First-principles data

1. 4H-SiC, Si on the C site complexed with a C vacancy defect, 4H polytype, charge 0, C1 symmetry, atom: the defect's Si, with 4 Si as neighbours: DFT-r2SCAN highest local vibrational mode (LVM) frequency with only this atom allowed to move 511 cm-1, single-atom vibrational frequency along the axis of intermediate stiffness with all other atoms frozen 502 cm-1, ν̃_E (softest axis, all other atoms fixed) 449 cm-1
2. InGaZnO4 (P2/m), Pt incorporated on the Ga sublattice, with its cations ordered, in its lowest form at each charge: DD-r2SCAN (remark: not checked against measurements) lowest principal value of the elastic dipole tensor for q = +1, EF = E_VBM (positive = expansive) 2.1 eV, intermediate principal value of the elastic dipole tensor (positive = expansive) for charge state +1, Fermi level at the VBM 9.6 eV, maximum eigenvalue of the elastic dipole tensor Pij for q = +1 and EF = E_VBM (positive = expansive) 12.2 eV